Simulation summary

amorphous SiO2 with 4.1 OH per nm², reaction O-H* + MoO2Cl2 → O-MoO2Cl* + HCl at a full inhibitor layer of 1,3-diisopropylimidazol-2-ylidene (bound by IiPr + H* → C9H17N2*; 0.7 per nm²), 1.45 nm² cell, gas at 10 Pa | transition-state theory on optB88-vdW//r²SCAN+rVV10 (remark: not checked against measurements; from a constrained structure, not a true saddle; one patch of a glass that a learned potential made; the slab has a lower form; with estimated vibrations) | lg(r_net / s⁻¹) per site, competing pathways excluded, T = 250 °C: 4.1 | lg(r_net / s⁻¹) per site, competing pathways excluded, T = 400 °C: 3.6 | lg(r_net / s⁻¹) per site, competing pathways excluded, T = 550 °C: 3.1
bare W(110), reaction [C8H18O3P]* + Mo(CO)6 → [C8H18O3P]Mo(CO)5* + CO at a full inhibitor layer of octylphosphonic acid (bound by OctPO3H2 → PC8H18O3* + ½ H2; 5.4 per nm²), less one molecule per cell,, 1.48 nm² cell, gas at 10 Pa | transition-state theory on optB88-vdW//r²SCAN+rVV10 (remark: not checked against measurements; from a constrained structure, not a true saddle; the final products' energy is unknown; the reference layer relaxed to a lower form; with estimated vibrations) | lg(r_net / s⁻¹) per site, competing pathways excluded, T = 150 °C: -55.1 | lg(r_net / s⁻¹) per site, competing pathways excluded, T = 250 °C: -45.1 | lg(r_net / s⁻¹) per site, competing pathways excluded, T = 350 °C: -38.3
a-Al2O3 with a surface OH coverage of 7.2 per nm², reaction BCl3 → BCl2* + Cl*, A = 1.11 nm², P = 10 Pa | transition-state theory on HSE06-D3(BJ)//r²SCAN+rVV10 (remark: r2SCAN+rVV10 missed its lab check on sticking probabilities; includes a surface proton's move; one patch of a glass that a learned potential made; other bonds change too; the product can fall back, so it assumes a further step that takes 1 s; the slab has a lower form) | lg(r_net / s⁻¹) per site, competing pathways excluded, T = 150 °C: -4.0 | lg(r_net / s⁻¹) per site, competing pathways excluded, T = 250 °C: -3.2 | lg(r_net / s⁻¹) per site, competing pathways excluded, T = 350 °C: -2.7 | lg(r_net / s⁻¹) per site, competing pathways excluded, T = 450 °C: -2.7
a-HfO2 with a surface OH coverage of 6.7 per nm², reaction O-H* + HfCl4 → O-HfCl3* + HCl at a full inhibitor layer of trimethoxy(phenyl)silane (bound by SiPh(OMe)3 + H* → SiC8H11O2* + CH4O; 2.5 per nm²), A = 1.19 nm², P = 10 Pa | transition-state theory on HSE06-D3(BJ)//r²SCAN+rVV10 (remark: not checked against measurements; an unconfirmed saddle; one patch of a glass that a learned potential made; other bonds change too; with estimated vibrations) | lg(r_net / s⁻¹) per site, competing pathways excluded, T = 150 °C: -5.3 | lg(r_net / s⁻¹) per site, competing pathways excluded, T = 250 °C: -4.6 | lg(r_net / s⁻¹) per site, competing pathways excluded, T = 350 °C: -4.2